Computed values

* monolayer ZrSe2 on Zn(10-10): r²SCAN+rVV10 vacuum level with the sheet relative to that without it 0.719 eV